Computed values

GGA-PBEsol run on CMg2Ni4 [I41/amd] finished: density = 6.10 g/cm³, energy above competing phases = 37 meV/atom, states at Fermi level = 0.56 per eV per atom
r²SCAN run on Al3NiY [Pnma] finished: density = 4.38 g/cm³, energy above competing phases = -3 meV/atom, cohesive energy = 4.54 eV/atom, states at Fermi level = 0.37 per eV per atom
DD-RSH-CAM with spin-orbit coupling run on Cu2O2Sr [I41/amd] finished: calculated excess of the least direct gap over the band gap by DD-RSH-CAM = 0.10 eV
r²SCAN run on La2PbTe4 [I-42d], (1 1 0) surface finished: surface energy = 0.42 J/m2
r²SCAN run on Li12Cd6In [R-3], (01-12) surface finished: surface energy = 0.67 J/m2
r²SCAN run on Zr36InGe17N18 [P-6m2] finished: bulk modulus = 165 GPa
r²SCAN run on Co6NS8 [Cm], treated as non-magnetic finished: calculated band gap = 0.00 eV
r²SCAN run on ScGe [Pnma], (110) surface finished: work function = 3.85 eV
r²SCAN run on Sr3IrO6 [P21/c] finished: formation energy = -2.29 eV/atom
r²SCAN run on PrCo2As2 [I4/mmm] finished: volume = 16.8 Å³/atom
G₀W₀@r2SCAN (with r2SCAN's spin-orbit coupling added) run on triclinic bismuth orthotantalate finished: calculated least direct gap by G0W0 with spin-orbit coupling = 4.16 eV, calculated excess of the least direct gap over the band gap by G0W0 with spin-orbit coupling = 0.00 eV
r2SCAN+rVV10 run on CaIn2P2 [P63/mmc] finished: density = 4.50 g/cm³, energy above competing phases = -68 meV/atom, cohesive energy = 3.70 eV/atom
HSE06+D3 run on kesterite AZTS finished: volume = 22.2 Å³/atom
r2SCAN, of the electrons alone, at long wavelengths run on ordered Hf0.25Zr0.75O2 [I-42m] finished: refractive index = 2.233, birefringence = 0.126
r²SCAN run on O7Sc2Ti2 [Fd-3m], (1 0 0) surface (remark: perhaps lowered by a distortion) finished: surface energy = 1.25 J/m2
r²SCAN run on B2 CoGa [Pm-3m], (1 1 0) surface finished: adsorption energy of O by r2SCAN = 0.06 eV, adsorption energy of C by r2SCAN = 2.68 eV, adsorption energy of C less that of O by r2SCAN = 2.627 eV
r2SCAN+rVV10 run on hafnon (hafnium(IV) silicate) finished: net magnetic moment = 0.00 μB/atom
r2SCAN+rVV10 run on HfSn15Te16 [R-3m] finished: net magnetic moment = 0.00 μB/atom
r2SCAN+U run on spinel CoCr2O4 [Fd-3m] finished: gain of a non-collinear order over the lowest collinear one = 0.0 meV per magnetic atom, gain of a non-collinear order with the crystal held = 0.0 meV per magnetic atom, gain of a non-coplanar order over the lowest flat or collinear one = 0.0 meV per magnetic atom, gain of the lowest order found, collinear or not, over the try's own = 0.0 meV per magnetic atom, net moment per magnetic atom with spins free to turn = 1.00 μB, magnetisation with spins free to turn = 0.48 T
r2SCAN+U run on Sr7Cu16ZnO24 [C2] finished: calculated band gap = 1.41 eV
HSE06, as a correction to r2SCAN run on sodium aluminum dioxide [Pna21], (1 0 0) surface (remark: about 0.5 eV less on a face of like energy) finished: electron affinity by HSE06 = 1.47 eV, ionisation energy by HSE06 at the most stable face = 7.15 eV
r2SCAN+rVV10 run on F6Hg3O2V [R-3m] finished: volume = 14.0 Å³/atom
r²SCAN run on BFe6Ga2 [P-62m] finished: net magnetic moment = 1.67 μB/atom
r²SCAN run on LiO7RbS2 [P-1] finished: calculated least direct gap = 6.38 eV
r²SCAN run on Al3O3N [R-3m], interstitial F (remark: may include the filling of a band) finished: binding energy of one added F atom = -0.43 eV
r2SCAN+rVV10 run on HfNI [R-3m] finished: density = 8.58 g/cm³, energy above competing phases = 40 meV/atom, cohesive energy = 5.95 eV/atom
HSE run on BCaGaO4 [Ccc2] finished: calculated band gap = 5.83 eV
learned potential, on a structure that it relaxed and DFT didn't run on HfAu2Zn [Fm-3m], (110) surface finished: adsorption energy of O by a learned potential, on a structure that it relaxed and DFT didn't = -1.60 eV
r²SCAN run on Fe3SiZr2 [Cmcm] finished: volume = 14.7 Å³/atom
PBEsol, from the Fermi surface run on AlCu2Ni3 [P-3m1] finished: mean plasma frequency = 3.38 eV
r2SCAN+rVV10 run on AsCu7 [P-6m2] finished: density = 9.06 g/cm³, energy above competing phases = 33 meV/atom, cohesive energy = 3.97 eV/atom, states at Fermi level = 0.27 per eV per atom; vs lab value: AsCu7 (algodonite, orthorhombic): density = 8.6 g/cm³
r2SCAN+rVV10 run on In2Mg3Pd4 [P-3m1] finished: formation energy = -0.62 eV/atom